DFT results

YSc2Zn3 (P4/mmm, no. 123) was studied in DFT (r2SCAN), where its real permittivity ε′ at 633 nm equals 3.2 and its ε2 at 633 nm equals 18.